According to DFT (PBEsol), PdO (palladium oxide) (P6_3mc, no. 186) (remark: doubtful: a missing or small moment may come from starting with too little spin, or none) has an energy relative to the P42/mmc structure of 469.1 meV/atom.